## Sc6Sb5Te (P4/mmm)
r2SCAN meta-GGA results
density: 5.47 g/cm³
energy above competing phases: 12 meV/atom
cohesive energy: 4.43 eV/atom
states at Fermi level: 0.25 per eV per atom